{"formula": "V2Ti3Si4", "sg": "P21/c, no. 14", "case": "-0.75% (001) biaxial strain", "xc": "PET-OMat-S (machine-learned potential)", "elastic strain energy [meV per atom]": 1.750, "average of the two in-plane principal stresses (tension taken as positive) [GPa]": -2.595}
{"formula": "SiO2", "sg": "P6222, no. 180", "case": "uniaxial strain ∥ [0001]: +1.6%", "xc": "r2SCAN", "elastic strain energy [meV per atom]": 1.131, "uniaxial stress (tension positive) [GPa]": 1.754}
{"formula": "Au2Ag3", "sg": "Immm, no. 71", "case": "under +3.6% shear between [010] and [100]", "xc": "PET-OMAD-S (machine-learned potential)", "elastic strain energy [meV per atom]": 3.132, "τ [GPa]": 1.689}
{"formula": "In6AlAs6P", "sg": "R3m, no. 160", "case": "-1% (0001) biaxial strain", "xc": "PBEsol", "elastic strain energy [meV per atom]": 2.123, "average of the two in-plane principal stresses (tension taken as positive) [GPa]": -1.262}